Computed values

r2SCAN run on ordered Zr0.5Ti0.5O2 (Pmmm), under uniaxial strain of -2.4% in the [010] direction finished: first-shell O bond distance (max.) = 2.074 Å, average strain perpendicular to the loading direction = 0.353 %
PBEsol run on Ge2N2O (Imm2), ε_biax = +2% in the (100) plane finished: first-shell O bond distance (max.) = 1.773 Å, lattice strain Δd/d0 of the (100) planes = -0.275 %
r2SCAN run on Gd2S3-type Y2O3, ε_biax = +1.6% in the (001) plane finished: first-shell O bond distance (max.) = 2.591 Å, lattice strain Δd/d0 of the (001) planes = -1.583 %
r2SCAN run on Ir2TiWO8 (Cmm2), ε_biax = -1% in the (100) plane finished: first-shell O bond distance (max.) = 2.049 Å, lattice strain Δd/d0 of the (100) planes = 0.474 %
rVV10 run on C6H15N3O7 (P2_1), at 0.5 gigapascals finished: first-shell O bond distance (max.) = 1.396 Å, relative volume variation = -2.439 %
HSE06+D3 run on C28H30O2S2 (P-1) finished: first-shell O bond distance (max.) = 1.216 Å
PBEsol run on Li2SiO3 (Cmc2_1), under uniaxial strain of +3.6% in the [010] direction finished: first-shell O bond distance (max.) = 1.696 Å, average strain perpendicular to the loading direction = -0.834 %
HSE06+D3 run on SO2 (Aea2) finished: first-shell O bond distance (max.) = 1.423 Å
HSE06 run on NbInP2O8 (C2/m), at 6 gigapascals finished: first-shell O bond distance (max.) = 1.549 Å, relative volume variation = -17.38 %
HSE06 run on N-Nb2O5, under biaxial strain of +2% in the (001) plane, other dimensions fixed (remark: doubtful: the result may have an error that comes from the set-up or the analysis) finished: first-shell O bond distance (max.) = 2.040 Å
HSE06+D3 run on C4H6O2S2 (P-1), at 1.5 gigapascals finished: first-shell O bond distance (max.) = 1.231 Å, relative volume variation = -9.651 %
r2SCAN run on Zn5MgO6 (C222), ε_biax = -1.6% in the (010) plane finished: first-shell O bond distance (max.) = 1.974 Å, lattice strain Δd/d0 of the (010) planes = 2.441 %
r2SCAN run on TiV2NbO8 (P2/m), at 7.5 GPa finished: first-shell O bond distance (max.) = 2.032 Å, relative volume variation = -2.995 %
HSE06 run on WSe3O12 (C2), under uniaxial strain of +1% in the [001] direction finished: first-shell O bond distance (max.) = 1.914 Å, average strain perpendicular to the loading direction = -0.236 %
HSE06 run on NbSrNO2 (Ima2) finished: first-shell O bond distance (max.) = 2.011 Å
r2SCAN run on Ta2ZnO6 (C2), ε_biax = -2.4% in the (001) plane finished: first-shell O bond distance (max.) = 2.174 Å, lattice strain Δd/d0 of the (001) planes = 2.363 %